## amorphous Ga-Zn-O with Ga:Zn = 1:2, O atom (bonded to 4 Zn; 3.72 Å from the defect) at an O vacancy holding one H (charge -1; as H on metal; the missing O was bonded to 1 Ga and 3 Zn; nearest metals Zn at 1.5 Å, Zn at 1.6 Å, Zn at 1.8 Å, Zn at 2.0 Å and Zn at 3.3 Å)
HSE06 on r2SCAN geometries results
remark: such values missed their lab check; a learned potential made the glass; metals trap two of the electrons, and in HSE06 such forms are almost never as stable as charge +1
quadrupole coupling C_Q of ¹⁷O: -2.48 MHz

## an isolated pair of neutral Ca and Rh atoms, lowest electronic state found, classical scattering by the repulsive part of the potential, by centre-of-mass energy
scalar-relativistic PBE0 results
remark: not checked against measurements
momentum-transfer cross section (at 100 eV): 3.75 Å²
momentum-transfer cross section (at 300 eV): 2.39 Å²
momentum-transfer cross section (at 1000 eV): 1.33 Å²
momentum-transfer cross section (at 3000 eV): 0.664 Å²

## bare wurtzite ZnO(10-10), reaction ZnCl2(CH3CN)2* + 2 H* (on O) → Zn vacancy holding 2 H + ZnCl2(CH3CN)2(g) at a top Zn atom (originally bonded to 3 O), 1.34 nm² cell
rev-vdW-DF2//r2SCAN+rVV10 results
remark: not checked against measurements; a state may be metastable
desorption energy of the etch product: 2.75 eV

## rupture of the Si–N bond of SiF3-NHSiH3 (a model cluster for silicon nitride) by a water molecule with the aid of the F⁻ anion in aqueous solution, 3 further explicit waters, etchant at 1 mol/L, associative path
ωB97M-V/C-PCM//B3LYP-D4 results
remark: this method missed its lab check; another path, with a much lower barrier, may be taken instead; ωB97M-V's Si-N barriers are far below those from measured etch rates
Gibbs energy barrier at 25 °C (largest rise from the reactants or any minimum reached first): 73.0 kJ/mol
log10 of the Eyring rate per bond in s⁻¹ (25 °C, 1 mol/L of etchant): 0.0

## amorphous SiO2 with 4.1 OH per 100 Å² of surface, inhibitor layer of benzoic acid (bound by PhCOOH + OH* → C7H5O2* + H2O), 1.45 nm² cell, 0.7 molecules per nm²
r2SCAN+rVV10 results
remark: one patch of a glass that a learned potential made; the slab has a lower form
mean length of the O-Si bonds to the surface: 1.66 Å
mean Bader charge of a molecule's largest adsorbed fragment: -0.80 e
change in the cell's dipole moment from the uninhibited surface (positive if its positive end points outward): -0.09 e Å

## CuS2 (space group Pnnm), (111) top surface, current in that plane and perpendicular to [10-1], single crystal with fully diffuse surfaces
r2SCAN + a Boltzmann size-effect model results
remark: not checked against measurements; its bulk resistivity comes from a calculation that missed its lab check
square-wire resistivity at 295 K (5 nm wide): 52.9 μΩ cm
square-wire resistivity at 295 K (10 nm wide): 38.6 μΩ cm
square-wire resistivity at 295 K (20 nm wide): 31.6 μΩ cm

## regular Al-O bond near the interface of Al2O3 on As-terminated In0.5Ga0.5As(001), 1.0 Å into the amorphous Al2O3 from interface 1, the upper As-terminated (001) face of In0.5Ga0.5As against Al2O3, total charge 0, reaction: Al-O + H2O → Al-OH + H-O
HISS results
remark: one path at one site in one model; the bonds that change differ from those named; not checked against measurements
energy of the transition state relative to the neutral site alone and H2O in the gas: 1.56 eV
energy of the final state relative to the neutral site alone and H2O in the gas: -1.34 eV

## the reaction Ir(CH2CHCH2)2(CH2CHCH)* → Ir(CH2CHCH2)2* + CH2CHCH* on Ir(111)
rev-vdW-DF2 results
Ir-C distance in the transition state (breaking bond): 3.69 Å
magnitude of the transition state's imaginary frequency (rigid slab): 86 cm-1
net Bader charge on the adsorbate in the transition state: -0.23 e
zero-point correction to the forward barrier: -0.04 eV

## amorphous Ta2O5 with 4.7 OH per 100 Å² of surface, reaction Hf(NMe2)4 → HfC8H24N4(H2)* (in which the surface's O-H bond parts, with what it took from the surface in brackets; Hf(NMe2)4 = tetrakis(dimethylamido)hafnium), 1.27 nm² cell
r2SCAN+rVV10 results
remark: not checked against measurements; one patch of a glass that a learned potential made; the slab has a lower form
reaction energy (from the separated reactants to the adsorbed products): -3.14 eV

## W (space group Im-3m), free-standing (110) slab, 0.67 nm thick,, 3 atomic layers, with 7 O atoms/nm² adsorbed in an ordered layer on the top face
r²SCAN results
remark: this method missed its lab check on elements' work functions
work function (mean of the top and bottom faces): 5.07 eV

## the aqueous equilibrium [Co(H2O)6]²⁺ + C2H3N3 ⇌ [Co(C2H3N3)(H2O)5]²⁺ + H2O, ligand, in any protonation state: 1,2,3-triazole
PBE0-D3(BJ)/SMD//B3LYP-D4 with no outer waters results
remark: the same calculation in ωB97M-V/SMD missed its lab check; the method's mean absolute error on like measurements is 8.8 log units
log10 of the binding constant at 25 °C: 1.1

## gas-phase reaction InCl2(NHMe) → InCl2 + NHMe
a collision-limit estimate on CCSD(T)//PBE0-D3(BJ) results
remark: not checked against measurements
log10 of an upper bound on the high-pressure rate constant in s⁻¹ (200 °C): -9.9
log10 of an upper bound on the high-pressure rate constant in s⁻¹ (300 °C): -4.8
log10 of an upper bound on the high-pressure rate constant in s⁻¹ (400 °C): -1.3